DFT results

Task: estimate the r2SCAN result for yttrium on the barium site (Y_Ba) in barium manganese germanide BaMn2Ge2 in I4/mmm (1 in 5) (remark: doubtful: it relaxed to a cell whose proportions differ from the given one's by over 8%).
Answer: DOS within ~0.4 eV of EF 0.354 states/eV per atom, electron spin polarization in an energy window around EF 6.01 %, total spin moment ms of the cell 40.63 μB and maximum local spin moment 4.165 μB

Q: What does PBEsol give for the strontium platinum tin arsenide SrPt2SnAs in P2_1/m?
A: The DOS within ~0.2 eV of EF is 0.461 states/eV per atom.

Task: estimate the HSE06 result for Rh4Ni2In2BC in I4/mmm.
Answer: speed of sound (shear waves, polycrystal) 2.430 km/s and Debye temperature from elastic constants 348.2 K

As measured, AlCaN3Si (orthorhombic, Cmc21) has a band gap of 4.91 eV.
Q: What does optB86b-vdW give for AlCaN3Si in P2_1?
A: The theoretical energy gap is 3.36 eV.

Q: What does LDA give for the (11-20) surface plane of hafnium zirconium carbide HfZrC in P3m1 (8.2 Å film) (remark: doubtful: it includes the strain energy of another functional's geometry)?
A: The specific surface energy is 2.57 J/m^2.

Q: What does PBEsol give for the (010) surface plane of indium manganese zirconium sulfide In2MnZr2S6 in C2/m (10.9 Å film) (remark: not the ground state)?
A: The maximum local spin moment is 3.956 μB.

Q: What does r2SCAN give for the strontium ruthenium nickel oxide SrRuNiO6 in P312?
A: The atomic volume is 12.9 Å³/atom.

Q: What does LDA give for indium on the gallium site (In_Ga) in Mg-Ga compound MgGa in P-6m2 (1 in 18) (remark: doubtful)?
A: The DOS within ~0.4 eV of EF is 0.341 states/eV per atom.

Q: What does BEEF-vdW give for the iron copper oxide FeCu3O6 in Cmmm (remark: not the ground state)?
A: The DOS within ~0.4 eV of EF is 0.567 states/eV per atom, the electron spin polarization in an energy window around EF is 8.01 % and the maximum local spin moment is 3.019 μB.

Task: estimate the N12 result for the Co-Ru-Ni-Cu compound Co3Ru3Ni2Cu6 in Amm2 (remark: doubtful: it includes the strain energy of another functional's geometry).
Answer: Co3NiCu3–Ru3NiCu3 mixing energy (I4mm endmembers as reference) 20.57 meV/atom

Q: What does r2SCAN give for a neutral missing strontium atom (v_Sr) in Cs-Sr-Mg-Bi compound Cs2SrMgBi2 in P-4m2 (24-atom cell, from the pure elements)?
A: The formation energy E_f is 3.53 eV.

Task: estimate the BLYP result for Sb substituting for Ge (next to 1 Ge and 3 Si) in Ge3Si7C2 in P3m1 (1 in 12) (remark: doubtful: it includes the strain energy of another functional's geometry).
Answer: substitutional energy 1.08 eV

Task: estimate the HSE06 result for sulfur on the antimony site (S_Sb) in AlAs3In3Sb in Pmm2 (1 in 4).
Answer: theoretical maximum gap around the Fermi energy 0.507 eV and theoretical energy separation between the highest filled and lowest empty states 0.000 eV

Task: estimate the r²SCAN+SOC result for a neutral tin-on-silicon antisite defect (Sn_Si) (site 3 of 6) in Ge2Si3Sn in Pm (24-atom cell, from the pure elements) (remark: doubtful: it includes the strain energy of another functional's geometry).
Answer: formation energy E_f 0.25 eV

Q: What does PBEsol give for Fe substituting for Al (site 2 of 2) in In5Al2As7 in P1 (1 in 4) (remark: doubtful: the moment doesn't fit the electron count, so bands are partly filled on this k-mesh)?
A: The total spin moment ms of the cell is 4.111 μB and the maximum local spin moment is 3.024 μB.

Q: What does MS-B86bl give for arsenic on the manganese site (As_Mn) in manganese nitride MnN in I4/mmm (1 in 16)?
A: The DOS within ~0.4 eV of EF is 0.358 states/eV per atom, the electron spin polarization in an energy window around EF is 0.90 %, the total spin moment ms of the cell is 3.089 μB and the maximum local spin moment is 3.418 μB.